DFT results

| Compound | Symmetry | System | Functional | Remark | Highest Γ-point phonon frequency [1/cm] |
|---|---|---|---|---|---|
| Zn2CdTe3 | Cmc21, No. 36 | - | r2SCAN | without LO-TO splitting | 188 |
| Ni9FeMn2 | P-3m1, No. 164 | - | r2SCAN | without LO-TO splitting | 304 |
| ZnIrLa | P-6m2, No. 187 | [1-100] axis strained by +2.4%, remaining dimensions unchanged | rev-vdW-DF2 | without LO-TO splitting | 189 |
| PbCo2Mn | Fm-3m, No. 225 | - | PET-OMat-S (machine-learned potential) | without LO-TO splitting | 215 |
| Ga2Pt2LuSr | P-3m1, No. 164 | - | HSE06 | without LO-TO splitting | 197 |
| K3CsH4 | I4/mmm, No. 139 | under an applied pressure of 4.5 GPa | r²SCAN+D3(BJ) | without LO-TO splitting | 931 |
| HgTa3 | Pm-3n, No. 223 | - | HISS | without LO-TO splitting | 240 |
| RbKAuAs | Ama2 | - | MACE-MPA-0 (machine-learned potential) | without LO-TO splitting | 202 |
| Mn2Sn | I4/mmm | - | HISS | doubtful; without LO-TO splitting | 179 |
| Y2CuO2 | I4/mmm | on the lattice of Y2AuO2 | HSE06 | without LO-TO splitting | 537 |
| NiAlF6 | R-3, No. 148 | - | PET-OMat-S (machine-learned potential) | without LO-TO splitting | 650 |
| TlY2CsSe4 | P-6m2, No. 187 | under uniaxial strain of -1% in the [0001] direction | r2SCAN | without LO-TO splitting | 228 |